formula	space group	system	theory	remark	direction-averaged hole mass m_h (harmonic mean) [m0]
orthorhombic GaAl5SbAs5	Pmm2, #25	-	DFT-r2SCAN	doubtful	0.275
cubic Ne	Im-3m, #229	+3% (001) biaxial strain, out-of-plane dimension fixed	DFT (LDA)	doubtful	4.066
rhombohedral In2Al5Sb6As	R3m, #160	-	DFT-r2SCAN	doubtful: the gap is so narrow that the bands may be inverted	0.168
cubic perovskite CsTaO3	-	-	r²SCAN+SOC	-	0.608